First-principles data

According to transition-state theory with Eckart tunneling on r²SCAN-D4//ωB97X-D3(BJ), the gas-phase silylation Ru(CH3)Cp(CO)2 + SiH4 → Ru(SiH3)Cp(CO)2 + CH4 (remark: not checked against measurements; part of the path wasn't followed, so the barrier may be higher) has a log10 k$_{HPL}$ at 100 °C (k in cm³/molecule/s) of -32.0, a log10 k$_{HPL}$ at 200 °C (k in cm³/molecule/s) of -27.9, a log10 k$_{HPL}$ at 300 °C (k in cm³/molecule/s) of -25.2 and a log10 k$_{HPL}$ at 400 °C (k in cm³/molecule/s) of -23.3.
According to PBE0-D3(BJ)//ωB97X-D3(BJ), the SiHFBr + Br⁺ + 2e⁻ channel in the electron ionization of gas-phase SiHFBr$_2$ (remark: not checked against measurements) has a thermodynamic threshold energy at 0 K of 15.73 eV.
According to LDA, sodium and scandium co-doped zinc blende ZnO, 4.17 at.% Na and 4.17 at.% Sc on the cation sublattice (cell and ions relaxed to zero stress, single Zn$_{44}$Na$_2$Sc$_2$O$_{48}$ SQS cell) (remark: not checked against measurements) has a cell parameter a of 4.517 Å.
According to scalar-relativistic r²SCAN, a free pair of neutral aluminum and vanadium atoms (lowest electronic state found, relative to the separated-atom limit) (remark: not checked against measurements) has a two-body interaction energy at 0.15 Å separation of 10382.3 eV, a two-body interaction energy at 0.2 Å separation of 5931.3 eV, a two-body interaction energy at 0.25 Å separation of 3746.7 eV, a two-body interaction energy at 0.3 Å separation of 2562.0 eV, a two-body interaction energy at 0.35 Å separation of 1760.9 eV and a two-body interaction energy at 0.4 Å separation of 1226.7 eV.
At the LAK on r²SCAN geometries level, a Ga atom (bonded to 4 O at 1.80 to 1.87 Å) in amorphous InGaZnO4 of low density (5.53 g/cm³) (defect-free, quenched sample 3) (remark: such values missed their lab check; a learned potential made the glass) shows a ⁷¹Ga C_Q of 13.8 MHz.
According to ωB97M-V//ωB97X-D3(BJ), the gas-phase dissociation tBuNHNH2⁺ → NHtBu + NH2⁺ (parent molecule: tert-butylhydrazine) (remark: not checked against measurements) has a dissociation energy D_0 of 6.65 eV.
At the RPBE//rev-vdW-DF2 level, the reaction Ti(N(CH3)2)* → Ti* + N(CH3)2* on Al-terminated γ-TiAl(110) (remark: may include the slab's own magnetism) shows a barrier height from the adsorbed reactant to the transition state of 1.02 eV.
At the RPBE level, off-center O on the W site in W$_5$Si$_3$ (space group I4/mcm, No. 140) (tungsten site at Wyckoff position 4b) (remark: not checked against measurements; may not be converged with the cell's size) shows a formation energy relative to the most stable O site in the extreme W-rich limit, where a native defect has zero formation energy of 0.21 eV, a formation energy relative to the most stable O site in the extreme Si-rich limit, where a native defect has zero formation energy of 0.00 eV and a defect formation energy relative to the lowest-energy O site, with chemical potentials halfway between their extremes of 0.00 eV.
At the HSE06 level, the point defect $\mathrm{Zn_{Ga}}$ in wurtzite GaN (space group P6$_3$mc, No. 186) (charge 0, spin 1/2, about Cs symmetry, nucleus: N with 3 Ga at 1.91 to 1.93 Å and 1 Zn at 1.99 Å, 3.32 Å from the atom with the most spin, mean of 2 alike) shows an integrated p spin density inside the atomic PAW sphere of 0.044 electrons.
According to r²SCAN ΔSCF, an O atom (neighbours Ga at 1.82 Å (which has 4 O), Zn at 1.98 Å (4 O), Zn at 2.04 Å (4 O), Zn at 2.13 Å (5 O)) in In-Ga-Zn oxide (amorphous, 1:1:4 metal atomic ratio) (non-defective cell, melt-quench realization 3) (remark: not checked against measurements; a learned potential made the glass) has an O 1s chemical shift in binding energy, referenced to the average of all O sites in the defect-free film of 0.20 eV.
At the r²SCAN on HSE06 geometries level, the point defect $\mathrm{Ir_{Si}}$ in Si-I (charge 0, spin 1/2, about C3v symmetry, nucleus: Si with 4 Si at 2.35 to 2.36 Å, 3.95 Å from the atom with the most spin, mean of 3 alike) (remark: the isotropic part lacks core polarization) shows an isotropic HFCC of ²⁹Si of -43.8 MHz and a ²⁹Si dipolar hyperfine coupling T (A∥ = a$_{iso}$ + 2T) of -5.36 MHz.
According to RPBE//rev-vdW-DF2, an adlayer of PhEt on Ru(10-15) (1.35 nm² cell, PhEt: ethylbenzene) (remark: not checked against measurements) has a coverage-averaged adsorption energy at 0.7/nm², per adsorbate, negative when stable of -0.87 eV, a coverage-averaged adsorption energy at 1.5/nm², per adsorbate, negative when stable of -0.69 eV, a coverage-averaged adsorption energy at 2.2/nm², per adsorbate, negative when stable of -0.20 eV and a coverage-averaged adsorption energy at 3.0/nm², per adsorbate, negative when stable of 0.15 eV.
At the PBEsol + Boltzmann transport level, epsilon-NiIn (space group P6/mmm) (remark: the same calculation in r2SCAN missed its lab check) shows a phonon-limited electrical resistivity along a at 673 K of 54.5 μΩ-cm, a ρ$_c$(673 K), phonon-limited of 8.35 μΩ-cm and a phonon-limited electrical resistivity at 673 K, averaged over directions of 19.2 μΩ-cm.
At the LAK on r²SCAN geometries level, an O atom (neighbours Zn at 1.93 Å (which has 3 O), In at 2.18 Å (5 O), In at 2.22 Å (5 O), In at 2.24 Å (5 O); 2.61 Å from the defect) at an O vacancy (charge +1; the missing O was bonded to 2 In and 2 Zn; nearest metals Zn at 2.0 Å, Zn at 2.0 Å, In at 2.5 Å, In at 2.7 Å and Zn at 2.8 Å) in In-Ga-Zn oxide (amorphous, 5:1:3 metal atomic ratio) (remark: not checked against measurements; a learned potential made the glass; it may ionize in a larger cell; this form is never the stable one in HSE06) shows a ¹⁷O isotropic hfcc of -48.1 MHz, a ¹⁷O hyperfine coupling A$_{xx}$ (smallest-magnitude principal value) of -41.4 MHz, a principal ¹⁷O HFCC (middle in magnitude) of -41.4 MHz and a largest-magnitude principal value of the ¹⁷O hyperfine tensor of -61.5 MHz.
According to HSE06 on r²SCAN geometries, an O atom (neighbours Zn at 1.91 Å (which has 4 O), In at 2.10 Å (6 O), In at 2.10 Å (5 O); 7.5 Å from the defect) at an O vacancy holding two H (charge +1; as two H on metals; the missing O was bonded to 2 In and 2 Zn; nearest metals Zn at 2.1 Å, In at 2.3 Å, In at 2.5 Å, In at 3.0 Å and Zn at 3.3 Å) in amorphous In-Zn-O with In:Zn = 2:1 (remark: a learned potential made the glass; the structure isn't a minimum in HSE06; this form is never the stable one in HSE06) has a ¹⁷O isotropic hfcc of -3.3 MHz, a ¹⁷O hyperfine coupling A$_{xx}$ (smallest-magnitude principal value) of 3.9 MHz, a principal ¹⁷O HFCC (middle in magnitude) of 4.3 MHz and a largest-magnitude principal value of the ¹⁷O hyperfine tensor of -18.2 MHz.
At the PBEsol level, the Σ9 (221)[1-10] symmetric tilt grain boundary in bcc Fe (remark: the same calculation in r2SCAN missed its lab check; the boundary has opposed moments) shows an excess energy of the grain boundary per unit area of 1.937 J m-2.
According to HSE06 ΔSCF on r²SCAN geometries, the point defect $\mathrm{Zn_{Sn}}$ in tetragonal rutile SnO$_2$ (charge -2, atom: Sn with 6 O at 2.01 to 2.10 Å, 3.1 Å from the defect) (remark: such values missed their lab check, which had only other elements) has a binding-energy shift of the Sn 3d photoemission peak from its position in the defect-free material of -0.99 eV.
According to r²SCAN on r²SCAN+rVV10 geometries, a C atom (bonded to 3 H and Ti; one of 2 alike) of gaseous bis(cyclopentadienyl)dimethyltitanium (TiCp2Me2) (isolated molecule) has an initial-state Bader charge of C (no core hole) of -0.39 e and a C Bader charge (core-hole state, incl. hole charge) of -1.19 e.
According to r²SCAN+rVV10, Sm-doped polar orthorhombic ZrO$_2$ (Pca2₁) with Sm on 6.25% of cation sites and charge-compensating vacancies on 1.56% of O sites (fully relaxed, one Zr$_{30}$Sm$_2$O$_{63}$ special quasirandom structure (SQS), single-domain, x_1 along the long axis and x_3 along P, with P referenced to fluorite) (remark: not checked against measurements) has a piezoelectric strain coefficient d$_{33}$ of -3.1 pm/V, a piezoelectric strain coefficient d$_{31}$ of -1.7 pm/V, a piezoelectric strain coefficient d$_{32}$ of -3.5 pm/V, a piezoelectric strain coefficient d$_{15}$ of -2.8 pm/V, a piezoelectric strain coefficient d$_{24}$ of 8.6 pm/V and an effective thin-film piezoelectric constant d33,f, clamped in plane, along c of -4.79 pm/V.
According to rev-vdW-DF2//r²SCAN+rVV10, F-covered Cu(111) at a coverage of 13.7 F atoms/nm², starting from the clean surface (in-plane supercell area: 0.66 nm2) (remark: a rebuilt layer, which a real surface needn't reach; r2SCAN+rVV10 missed its lab check on level shifts) has an electronic work function of 6.50 eV and a modification-induced work function change, ΔΦ of 1.44 eV.
At the ωB97M-V without VV10//ωB97X-D3(BJ) level, gaseous Mo(iPr)F5 (name: pentafluoro(isopropyl)molybdenum) (remark: not checked against measurements) shows a static isotropic electronic polarizability α$_{iso}$ of 13.0 Å3.
According to r²SCAN+rVV10, a C atom (bonded to H and 2 C; the higher in binding energy of 2 such) of gaseous pyridine (isolated, in vacuum) has a C-H bond distance of 1.08 Å and a C–C bond length of 1.39 Å.
At the ωB97X-D3(BJ) level, gaseous GaMe2(OMe)⁺ (doublet, cation of: methoxodimethylgallium) shows a distance from the gallium centre to a ligand carbon atom of 1.923 Å, a distance between the gallium and oxygen atoms of 2.044 Å, a ∠C–Ga–C of 156 ° and a carbon–gallium–oxygen angle of 102 °.
At the r²SCAN+rVV10 level, t-HfO$_2$:Al (P42/nmc) with 6.25% Al on the cation sublattice and 1.56% charge-compensating V_O on the O sublattice (polar-phase (001) in-plane lattice, ε$_∥$ = -2%, this phase in its lowest-energy epitaxial orientation, single quasirandom Hf$_{30}$Al$_2$O$_{63}$ supercell) (remark: the tetragonal cell is distorted, and is tetragonal only on average) shows a mean Born charge of aluminum of 3.08 e, a mean Born charge of hafnium of 5.17 e and a mean Born charge of oxygen of -2.56 e.
According to transition-state theory on HSE06-D3(BJ)//r²SCAN+rVV10, the reaction N-H* + Hf(OiPr)4 → N-Hf(OiPr)3* + iPrOH (Hf(OiPr)4 = tetraisopropoxohafnium) at a full inhibitor layer of acetic acid (bound by AcOH + NH2* → C2H3O2* + NH3; 4.3 per nm²) on amorphous Si$_3$N$_4$, surface groups: 4.3 NH$_2$/nm² + 4.3 NH/nm² (A = 1.16 nm², P = 10 Pa) (remark: not checked against measurements; crowded by its periodic images; its edge-sharing tetrahedra may be unusually reactive; one patch of a glass that a learned potential made; the slab has a lower form; with estimated vibrations) has a log10 of the net rate per site in s⁻¹ at 150 °C, ignoring competing reactions of -16.4, a log10 of the net rate per site in s⁻¹ at 250 °C, ignoring competing reactions of -14.6 and a log10 of the net rate per site in s⁻¹ at 350 °C, ignoring competing reactions of -13.3.
At the r2SCAN level, the anti-phase boundary on the (110) plane in GaSb (space group F-43m, No. 216) (ε$_{zz}$ = +3% (z ∥ plane normal), enthalpy at the corresponding fixed σ$_{zz}$) (remark: not checked against measurements) shows a fault energy per unit area of 191 mJ/m².
According to HSE06, monoclinic (P21/c) HfO2 with Gd on 3.12% of the cation sites, Sc on 3.12% of the cation sites and compensating vacancies on 1.56% of the O sites (stress-free, one quasi-random Hf30GdScO63 cell) has an orientationally averaged static dielectric constant, clamped cell of 16.9, a smallest principal value of ε$_r$^S (static) of 14.4, an intermediate principal static dielectric constant (strain-clamped) of 17.4 and a largest principal low-frequency dielectric constant, clamped (fixed strain) of 18.8.
According to LAK + Landauer transport, Cl substituting for Si at the (011) twin boundary in MnP-type NiSi (1.51 solute atoms per nm²) (remark: the same calculation in r2SCAN missed its lab check on pure metals' clean boundaries; may not be converged) has a RA_doped − RA_clean of 0.23 fΩ m², a resistance-area product of 2.11 fΩ m², an average probability of electron reflection of 54.2 % and a ballistic Landauer conductance per unit area of 0.2564 ×10¹⁵ S/m².
At the transition-state theory on HSE06-D3(BJ)//r²SCAN+rVV10 level, benzoic acid adsorbed on methylated amorphous SiO$_2$ as a model for SiOCH, with 2.8 Si–CH$_3$ nm⁻² and 1.4 OH nm⁻² (A = 1.45 nm², P = 10 Pa) (remark: not checked against measurements; one patch of a glass that a learned potential made; the slab may have a lower form) shows a log10 θ$_{mol}$,eq (fractional, non-reactive) at 250 °C of -5.7.
At the HSE06 level, the point defect $\mathrm{Ni_{Zn}}$ in B4 ZnO (lowest-energy structure taken separately for each charge) (remark: a doubtful electronic state; not checked against measurements) shows a defect level E(+1/0) − E$_v$, hydrostatic strain with ΔV/V₀ = -1.5% of 1.022 eV, a defect level E(+1/0) − E$_v$, hydrostatic strain with ΔV/V₀ = +1.5% of 1.032 eV, a (+1/0) charge transition level above the VBM at +2% biaxial strain in the (001) plane of 1.028 eV, a Fermi level above E$_V$ at which the stable charge state changes between +1 and 0, for the lowest-energy defect orientation at -1% strain under uniaxial stress along [100] of 0.998 eV and a Fermi level above E$_V$ at which the stable charge state changes between +1 and 0, for the lowest-energy defect orientation at +1% strain under uniaxial stress along [100] of 0.998 eV.
According to PBEsol ΔSCF on r²SCAN geometries, a Pt atom (bonded to 9 Pt at 2.72 to 2.94 Å; in the electrode's outer plane) in a stack of monoclinic HfO2(010) between Pt(111) electrodes (remark: atoms' shifts narrowly missed their lab check; one small model of the interface) has a Pt 4f core-level shift relative to the mean binding energy inside the electrode of -0.49 eV, an initial-state contribution to the Pt 4f core-level shift relative to the mean line inside the electrode of -0.64 eV and a final-state effect on the platinum 4f binding energy relative to the average inside the electrode of 0.15 eV.
At the r²SCAN+rVV10 level, the reaction Si-O + HCl → Si-Cl + H-O of one molecule with one Si-O bond in porous organosilicate glass (SiCOH) with two methyl groups to three Si (modelled as Si27C18O45H54) (at one 1.61 Å bond picked as typical, with the attacked Si bonded to 4 O, and the leaving O to 2 Si at an angle of 149° to the bond) (remark: the glass is a bond-switching model; rough, as the saddle's unstable mode wasn't resolved) shows a ΔZPE‡ relative to the separated gas molecule and glass host of 0.10 eV.